Crystal	Symmetry	System	Theory	Remark	Result	measured
SnTe	#62	-	Boltzmann equation in r2SCAN+rVV10	relaxed again to a volume 9% larger than its try's	off-diagonal share of the lattice thermal conductivity at 300 K from r2SCAN Boltzmann transport 4.00 %; r2SCAN BTE phonon thermal conductivity κ<sub>ph</sub> in the direction of poorest heat conduction at 300 K 0.68 W/(m K); mean relative spectral width of the phonon modes at 300 K from Boltzmann transport theory at the r²SCAN level 1.80 %; directionally averaged lattice thermal conductivity κ<sub>L</sub> at 300 K from the r2SCAN phonon BTE 1.37 W/(m K)	SnTe (Fm-3m): thermal conductivity = 9.1 W/(m K) (300 K)
dolomite-type BaTi(BO<sub>3</sub>)<sub>2</sub>	-	-	PBEsol, on the structure from r2SCANh, of the electrons alone, at long wavelengths	-	n<sub>PBEsol</sub> 2.036; birefringence Δn calculated with PBEsol 0.261	-
MoOF<sub>3</sub>	#14	carriers: electrons	HSE06	without spin-orbit coupling	minimum eigenvalue of the electron effective mass tensor at the HSE06 level 6.37 m0; maximum eigenvalue of the electron effective mass tensor at the HSE06 level 14.88 m0; assured conduction-band density of states effective mass at the HSE06 level 6.50 m0; n-type Fermi surface complexity factor N<sub>v</sub>*K* from HSE06 1.5; assured HSE06 conduction-band complexity factor 1.5; smallest HSE06 direct gap between the first and second conduction bands near the band edge 0.00 eV	-
Ca5Al2Sb6	Pbam	(120) surface	r2SCAN+rVV10	-	surface energy 0.80 J/m2	-